First-principles data

| crystal | case | functional | remark | result |
|---|---|---|---|---|
| baddeleyite-type HfO2 | Mg_{Hf} defect, net spin moment: 1 μB for charge -1, 0 μB for charge -2 | DD-r2SCAN | one charge is never the lowest (negative U); such barriers missed their lab check, and real ones can be far lower | Eb,n (classical, CC diagram, q = -1 before capture) 2.48 eV |
| Mo(111) with adsorbed MoI3 | - | r2SCAN+rVV10//rev-vdW-DF2 | the same calculation in rev-vdW-DF2 missed its lab check | adsorption energy (negative values indicate binding) -8.81 eV; reaction energy of formation from solid molybdenum, gaseous HI and gaseous H2 -8.39 eV |